Task: estimate the PBEsol result for a neutral Sn-on-Cu antisite defect in PdCuSn2 (P-3m1, no. 164) (36-site supercell).
Answer: density of states within about 0.4 eV of the Fermi energy 0.341 states/eV per atom

Q: What does rev-vdW-DF2 give for CdHgV2O6 (P1)?
A: The ΘD (elastic) is 218.7 K.

Q: What does HSE06 give for Co4Pd2PtMn2 (C2/m) (remark: doubtful: it includes the strain energy of another functional's geometry)?
A: The E_mix (ref. Co4Pd3Mn2 and Co4Pt3Mn2, both C2/m) is -3.301 meV per atom.

Q: What does SCAN+rVV10 give for Bi at the Si position in Sn6SiO8 (F-43m, no. 216) (1 out of 4) (remark: doubtful)?
A: The total spin magnetic moment of the cell is 1 μ_B.